DFT results

| crystal | symmetry | method | volume [Å³ per atom] |
|---|---|---|---|
| Fe₅Pd₄Ru | #65 | DFT-PBEsol | 12.9 |